Computed values

ScZr2Au6 (C2/m), Sc_Au^{0} (next to 5 Au, 3 Sc and 2 Zr), 27-site supercell, all Δμ = 0 relative to the elemental phases
functional: HSE06 hybrid DFT
remark: doubtful: it includes the strain energy of another functional's geometry
formation energy: 1.15 eV

SrCa2Ir (Cmcm), neutral Ca-on-Sr antisite, 24-atom cell, from the pure elements
functional: PET-OMat-S (machine-learned potential)
formation energy: -0.09 eV

CaAuAs (P31m), neutral As vacancy (next to 3 Au and 6 Ca), 27-atom cell, from the pure elements
functional: HSE06 hybrid DFT
remark: doubtful: it includes the strain energy of another functional's geometry
formation energy: 2.81 eV

SrAu2ZnSn (I-4m2), neutral Sn-on-Au antisite, 25-atom cell, from the pure elements
functional: r2SCAN-L
remark: doubtful: it includes the strain energy of another functional's geometry
formation energy: 0.48 eV

Hf5Se7Te3 (P3m1), V_Te^{0} (site 3 of 3), 45-site supercell, all Δμ = 0 relative to the elemental phases
functional: r2SCAN+SOC
remark: doubtful: it includes the strain energy of another functional's geometry
formation energy: 2.82 eV

PtNb2S4Se2 (C2/m), V_S^{0} (next to 3 Nb), 27-site supercell, all Δμ = 0 relative to the elemental phases
functional: HSE06 hybrid DFT
remark: doubtful: it includes the strain energy of another functional's geometry
formation energy: 1.84 eV

La3Y3ScSe8 (R-3m), Y_La^{0}, 30-site supercell, all Δμ = 0 relative to the elemental phases
functional: HSE06 hybrid DFT
remark: doubtful: it includes the strain energy of another functional's geometry
formation energy: 0.52 eV

RhCoZnAl (F-43m), neutral Zn vacancy, 32-atom cell, from the pure elements
functional: DFT (PBEsol)
formation energy: 2.64 eV

BaFe2Al9 (P6/mmm), V_Fe^{0}, 24-site supercell, all Δμ = 0 relative to the elemental phases
functional: DFT-LDA
remark: doubtful: it includes the strain energy of another functional's geometry
formation energy: 1.84 eV

TaNi7 (P-6m2), N_i^{0}, 24-atom cell, Ta-rich growth conditions
functional: r2SCAN meta-GGA
formation energy: 0.27 eV

Al2NP (P3m1), V_N^{0} (site 2 of 2), 32-site supercell, all Δμ = 0 relative to the elemental phases
functional: r2SCAN meta-GGA
formation energy: 4.40 eV

Ir2CuAl4 (R-3m), neutral Cu vacancy, 49-atom cell, from the pure elements
functional: DFT (PBEsol)
formation energy: 0.74 eV

PtAgCu3 (I4mm), H_i^{0}, 25-site supercell, all Δμ = 0 relative to the elemental phases
functional: DFT (PBEsol)
formation energy: 0.12 eV

Tl2HgSiSe4 (I-42m), V_Hg^{0}, 32-site supercell, all Δμ = 0 relative to the elemental phases
functional: r2SCAN+rVV10+SOC
remark: doubtful: it includes the strain energy of another functional's geometry
formation energy: 2.15 eV

NbFe4Pd (F-43m), Nb_Pd^{0}, 24-site supercell, all Δμ = 0 relative to the elemental phases
functional: r2SCAN+rVV10
formation energy: 0.47 eV

ScIn2N3 (Immm), V_In^{0}, 30-site supercell, all Δμ = 0 relative to the elemental phases
functional: HSE06 hybrid DFT
remark: doubtful: it includes the strain energy of another functional's geometry
formation energy: 5.56 eV

CdZn7SeTe7 (Pm), Zn_Te^{0} (site 6 of 7), 32-site supercell, all Δμ = 0 relative to the elemental phases
functional: optB88-vdW
remark: doubtful: it includes the strain energy of another functional's geometry
formation energy: 2.36 eV

Hf3TiS2Se6 (C2/m), V_Hf^{0} (next to 4 S and 2 Se), 36-site supercell, all Δμ = 0 relative to the elemental phases
functional: r2SCAN+rVV10
remark: doubtful: it includes the strain energy of another functional's geometry
formation energy: 8.43 eV

InAs (P42/mnm), V_In^{0}, 32-atom cell, In-rich growth conditions
functional: PBEsol+D3
remark: doubtful: it includes the strain energy of another functional's geometry
formation energy: 3.35 eV

Cs2LiCrI6 (P-3m1), I_i^{0}, 30-site supercell, all Δμ = 0 relative to the elemental phases
functional: r2SCAN meta-GGA
formation energy: 1.21 eV

VW7 (P4/mmm), H_i^{0}, 32-atom cell, V-rich growth conditions
functional: HSE06 hybrid DFT
remark: doubtful: it includes the strain energy of another functional's geometry
formation energy: 0.43 eV

TiMo2Al2 (P4/mbm), V_Al^{0}, 30-site supercell, all Δμ = 0 relative to the elemental phases
functional: HSE06 hybrid DFT
remark: doubtful: it includes the strain energy of another functional's geometry
formation energy: 3.78 eV

Zr2Pd3Te10 (P-1), neutral Pd vacancy (site 1 of 2), 30-atom cell, from the pure elements
functional: r2SCAN+rVV10
remark: doubtful: it includes the strain energy of another functional's geometry
formation energy: 1.73 eV

TiMo5PtAl (Pmm2), Mo_Pt^{0}, 32-site supercell, all Δμ = 0 relative to the elemental phases
functional: r2SCAN meta-GGA
formation energy: 1.09 eV